First-principles data

crystal & symmetry & system & functional & distance between Li and its nearest neighbor P in the -1 charge state [Å] & magnitude of the Li displacement from its lattice site for defect charge -1 [Å] & distance between Li and its nearest neighbor P in the -2 charge state [Å] & magnitude of the Li displacement from its lattice site for defect charge -2 [Å] \\
\hline
cubic indium phosphide & No. 216 & lithium on the indium site & HSE & 2.42 & 0.07 & 2.41 & 0.10 \\